DFT results

Compound	Symmetry	Method	Remark	Heat of formation [eV/atom]
orthorhombic ordered In0.5Ga0.5Bi	Pmm2, #25	PBEsol+D3(BJ)	doubtful: it includes the strain energy of another functional's geometry	0.04
Hf4RhGa	P4/mmm	SG4	-	-0.50